Calculated properties

Task: estimate the PBEsol (partly with r²SCAN force constants) + T-matrix result for a substitutional gallium impurity at the carbon site in 3C-silicon carbide (space group F-43m) (q = +2, 3 unpaired spins) (remark: not checked against measurements; the defect's scattering is probably a little low; a charged defect's resonance can depend on the cell's size; leaves out scattering by the defect's spin or reorientation; from a small supercell, whose images affect the defect strongly).
Answer: lowest phonon resonance frequency (sharp or broad resonance) in the scattering phase shifts 3.9 THz